DFT results

Q: What does DFT (PBE) give for a (010)-oriented surface of güggenite (MgCu2O3) (14.3 Å film)?
A: The surface energy σ is 1.19 J/m2.

Q: What does PW91 give for a (11-20)-oriented hexagonal Mo1 Ru1 surface in P-6m2, hexagonal (9.6 Å film)?
A: The near-Fermi-level density of states (DOS, window half-width ≈ 0.2 eV) is 1.028 states/eV per atom.